| Crystal | System | Functional | Remark | Result |
|---|---|---|---|---|
| *Mo(OH)Cl3 → *MoOCl3 + *H over Mo(110) | - | rev-vdW-DF2 | this method puts whole depositions too far uphill | reaction energy relative to isolated adsorbed species, without coadsorbate interactions -0.83 eV |
| methyl-terminated amorphous SiO2 with residual OH (2.8 Si-CH3 and 1.4 OH per nm²), a model of SiOCH | reaction [C8H18O3P]* + Ru(tmm)(CO)3 → [C8H18O3P]Ru(tmm)(CO)2* + CO (Ru(tmm)(CO)3 = tricarbonyl(trimethylenemethane)ruthenium) at a full inhibitor layer of octylphosphonic acid (bound by OctPO3H2 + OH* → PC8H18O3* + H2O; 0.7 per nm²), 1.45 nm² supercell | HSE06-D3(BJ)//r2SCAN+rVV10 | not checked against measurements; one patch of a glass that a learned potential made; the separated products may be too high; the slab may have a lower form | ΔE, separated reactants → separated products 1.14 eV |